gas-phase dissociation ZnMe(SiCl3)⁻ → Zn(SiCl3)⁻ + CH3 | ωB97M-V//ωB97X-D3(BJ) (remark: not checked against measurements) | dissociation energy at 0 K: 1.28 eV